DFT results

compound; space group; case; method; remark; result
adsorbed cyclo[CH₂CH₂CH₂CH₂CH₂] on the Si-terminated NiSi₂(111) surface; -; -; optB88-vdW//rev-vdW-DF2; the same calculation in rev-vdW-DF2 missed its lab check on binding energies; "adsorption free energy in the harmonic approximation at 200 °C and 10 Pa 0.66 eV; adsorption free energy in the harmonic approximation at 300 °C and 10 Pa 0.89 eV; adsorption free energy in the harmonic approximation at 400 °C and 10 Pa 1.11 eV"
an isolated pair of neutral F and Cd atoms; -; lowest electronic state found, positive if the Cd end is positive; scalar-relativistic r²SCAN; -; dipole moment μ at an interatomic distance of 1.8 Å 2.45 D
clean (110) surface of tungsten; -; "reaction C5H14NSi* + H2O → SiMe3(NMe2) + OH* at a full inhibitor layer of (dimethylamino)trimethylsilane (bound by SiMe3(NMe2) → SiC5H14N* + ½ H2; 2.0 per nm²), 1.48 nm² cell, gas at 10 Pa"; transition-state theory on r²SCAN+rVV10; "this method missed its lab check on layers' densities and losses; the loss may only thin the layer"; "log10 of the site-normalised net rate (s⁻¹) at 150 °C, parallel reactions not considered -2.4; log10 of the site-normalised net rate (s⁻¹) at 250 °C, parallel reactions not considered -1.8; log10 of the site-normalised net rate (s⁻¹) at 350 °C, parallel reactions not considered -1.4; log10 of the site-normalised net rate (s⁻¹) at 450 °C, parallel reactions not considered -1.1"
Nb; Im-3m; free-standing 0.99 nm diameter [111] nanowire, 12 atoms per repeat; PBEsol on rescaled r²SCAN geometries; "not checked against measurements; the relaxation wasn't fully converged"; "formation energy per atom relative to the parent bulk crystal at 0 K 1.124 eV atom⁻¹; energy relative to bulk, normalised to the nominal surface area (T = 0 K) 2.48 J/m2"